Simulation summary

1. EuRu2C2 (space group No. 70): PBE+U net moment 1.40 μB/atom
2. SnGeTe2 (space group R-3m): DFT-PBEsol (remark: doubtful: the gap is so narrow that the bands may be crossed or inverted) calculated smallest direct gap 0.136 eV
3. HfZr3O8 (space group No. 121): DFT-PBEsol calculated band gap 4.09 eV
4. ScSi2NbO8 (space group No. 119): RPBE (remark: doubtful: it includes the strain energy of another functional's geometry) energy of formation -2.61 eV/atom
5. Cs2IBr (space group No. 225): WC lowest optical phonon at the zone centre (negative if imaginary) 56.97 cm⁻¹
6. TaGe (space group F-43m): MACE-MPA-0 (machine-learned potential) volume 24.2 Å³/atom
7. Bi4SbO4I (space group No. 12): MACE-MPA-0 (machine-learned potential) shear modulus (Hill average) 26.08 GPa, Young's modulus (Hill average) 66.55 GPa
8. Hg2AsBr (space group P3m1): DFT-PBEsol density of states within about 0.2 eV of the Fermi level 0.305 states/eV per atom, mean Fermi velocity 6.304 10⁵ m/s
9. LuAlN2 (space group No. 123): DFT-PBE volume 11.5 Å³/atom
10. BaNbMn4O8 (space group No. 83): PBE+U net moment 0.00 μB/atom
11. Au3Cd (space group No. 221): DFT-PBE lattice constant a 4.210 Å, density 15.65 g/cm³, mean distance to the nearest neighbour 2.977 Å, shortest distance from Cd to its first shell of neighbours 2.977 Å, longest distance from Cd to its first shell of neighbours 2.977 Å
12. Al4P3As (space group Cm), -3.6% uniaxial strain along [010]: MACE-MPA-0 (machine-learned potential) energy relative to the unstrained cell 10.41 meV/atom, uniaxial stress, positive in tension -4.347 GPa